- Ag3 O8 P2 Sc1 (space group C2/m): DFT-r2SCAN volume 12.6 Å³/atom
- Ag1 In3 Ni2 (space group Cmmm): OFR2 density of states within about 0.4 eV of the Fermi level 0.463 states/eV per atom
- Cr2AsPS8 (space group Cm): DFT-HSE06 largest spin moment on one atom 3.010 μB
- Sc5CoZn4 (space group P4/mmm), Hg substituting for Zn (8-fold site), 1 in 16: DFT-PBEsol density of states within about 0.4 eV of the Fermi level 0.781 states/eV per atom, spin polarisation near the Fermi level 0.13 %
- In4PAsSb2 (space group Amm2): optPBE-vdW bulk modulus 42 GPa
- Cr1 Cu1 O3 S1 Sr2 (space group P4/nmm), (100) surface plane, thickness t = 3.9 Å: DFT-r2SCAN electron affinity 1.32 eV
- Ga2 S2 Se2 Sr1 (space group Cccm), neutral missing gallium atom, 42-atom supercell: MS1 calculated widest gap near the Fermi level 1.187 eV, calculated gap between filled and empty levels 0.301 eV
- CsCl-type LaTl (space group Pm-3m), (110) surface, 5.5 Å film: DFT-r2SCAN work function 2.99 eV